Calculated properties

r²SCAN predicts that a Ga atom (with a share of the trapped electrons; neighbours O at 1.86, 1.88 and 1.90 Å; nearest metal In at 2.50 Å; 2.56 Å from the defect) at interstitial H (charge -1; as a hydroxyl; nearest metals Ga at 2.3 Å, Ga at 2.4 Å, Ga at 2.6 Å, Ga at 3.0 Å and In at 3.3 Å) in non-crystalline In-Ga oxide of metal composition In:Ga = 1:2 (remark: not checked against measurements; a learned potential made the glass; metals trap two of the electrons, and in HSE06 such forms are almost never as stable as charge +1; without the cell's charged background, about 0.2 eV higher per unit of positive charge; with the core hole its sign may differ) has an initial-state Ga 1s binding energy relative to the average for gallium in the defect-free film of 0.26 eV and a Ga 1s BE shift (initial state only, same atom, defective minus pristine) of 0.17 eV.